Simulation summary

According to r2SCAN, Sc2Cu2In (space group No. 127) has a lattice constant a of 7.229 Å, a lattice constant c of 3.437 Å, a density of 6.135 g/cm³ and a mean distance to the nearest neighbour of 2.675 Å.